Crystal; Symmetry; Functional; Result
Cu5Rh; R32; PBEsol; electronic density of states near the Fermi level (within about 0.2 eV) 0.467 states/eV per atom
RhRuZrMg; P4/nmm; PBEsol; electronic density of states near the Fermi level (within about 0.4 eV) 0.444 states/eV per atom
Ga4As3F3; Cm; SevenNet-0 (machine-learned potential); minimum optical phonon frequency ω_min at the Γ point (imaginary modes negative) 47.44 1/cm
Cu2CsP; I41/amd; GLLB-SC; calculated E_gap 2.7 eV